DFT results

Task: estimate the SCAN result for a neutral missing Mg atom (site 1 of 3) in CaMg₆ZnO₈ [P4/mmm, tetragonal] (periodic cell with 32 atoms) (remark: doubtful: the moment doesn't fit the electron count, so bands are partly filled on this k-mesh).
Answer: total spin moment ms of the cell 1.778 μ_B and largest atomic spin magnetic moment 0.235 μ_B

Task: estimate the r2SCAN+D4 result for a neutral Al vacancy in GaAlBN3 [P21] (36-atom cell) (remark: doubtful: the cell isn't fully relaxed).
Answer: total spin moment ms of the cell 3 μ_B and largest atomic spin magnetic moment 0.519 μ_B